Task: estimate the r2SCAN+rVV10 result for NaEu(C2O4)(SO3)·3H2O(001) (P-1) (terminated by C over OH).
Answer: surface energy 0.32 J/m2